Ge2ON2 in Cc by DFT (r2SCAN) => hole eff. mass (9° from [10−1]) 2.3 m0, hole eff. mass (b direction) 2.9 m0, hole eff. mass (9° from [101]) 4.6 m0
USb (uranium monoantimonide) in R-3m, No. 166 by r2SCAN+rVV10 => average volume of uranium atoms by Bader partitioning 24.6 Å³, average volume of antimony atoms by Bader partitioning 37.4 Å³